crystal; symmetry; functional; minimum optical phonon frequency ω_min at the Γ point (imaginary modes negative) [cm-1]
FeCo2Ni2; I4mm; EAM (force field); 124.6